r²SCAN with semicore states run on a-InGaZnO4 at a low density of 5.24 g/cm³, O atom (bonded to 2 In, 1 Ga and 1 Zn at 1.98 to 2.13 Å), defect-free, quenched sample 2 (remark: such values missed their lab check; a learned potential made the glass) finished: ¹⁷O QCC (C_Q) = -2.35 MHz